DFT results

TaSi2C3 (P3m1) by PBEsol => C33 435.5 GPa, C44 54.54 GPa, ν (Hill average) 0.296, vL (polycrystal) 7.291 km s⁻¹, shear sound speed (polycrystalline) 3.921 km s⁻¹, θD from the mean sound velocity 576.6 K